crystal, symmetry, functional, softest optical mode frequency at q = 0 (negative if unstable) [cm^-1]
ordered HgSn₀.₅Si₀.₅P₂, "I4̄, no. 82", vdW-DF-C09, 39.10